{"formula": "Ru", "sg": "#194", "case": "atomic fluorine adsorbed on the (0001) surface, unreconstructed, with the A step (close-packed, with a square microfacet), on the vicinal (01-19) surface with terraces 10.5 Å wide on average, between A and B steps in turn, one F per 8.1 Å of step, with F in the terrace's middle, bonded to 1 Ru of the terrace", "xc": "GGA-PBEsol", "remark": "not checked against measurements; on a coarse k-mesh; may be a saddle", "energy above its best site in the terrace's middle [eV]": 0.20}